| Formula | Space group | System | Method | ΔV/V0 [%] |
|---|---|---|---|---|
| Cu2Y2Li | P4/mbm | external pressure of 2 GPa | DFT (r2SCAN) | -3.288 |